{"formula": "adsorbate-free W(110) against non-crystalline Si3N4 with 4.3 NH2 and 4.3 NH per square nanometre", "case": "initial uptake of Mo(CO)6 after the inhibitor N,N-dimethylaniline (100 Pa; a full layer wherever it stays), precursor gas at 10 Pa", "xc": "transition-state theory on r²SCAN+rVV10 (no better than guessing on published processes)", "remark": "this method missed its lab check on sticking probabilities; first steps on ideal surfaces, not a film's selectivity; one patch of a glass that a learned potential made; the slab has a lower form; this approach missed its lab check on selectivity; uptake on W(110) may be too low", "log10 of the uptake rate ratio of W(110) to Si3N4 at 150 °C": 6.2, "log10 of the uptake rate ratio of W(110) to Si3N4 at 250 °C": 4.6, "log10 of the uptake rate ratio of W(110) to Si3N4 at 350 °C": 3.5}